DFT results

When HfZr<sub>2</sub>SiO<sub>8</sub> in C2/m is calculated with SevenNet-0+D3(BJ) (machine-learned potential), the bulk elastic modulus is 205 GPa.
We ran MACE-MPA-0 (machine-learned potential) on rock-salt nickelous oxide and found that its bulk elastic modulus is 199 GPa. Experimentally, it has a bulk modulus of 195 GPa (bunsenite, adiabatic, compression data refitted with Birch-Murnaghan equation).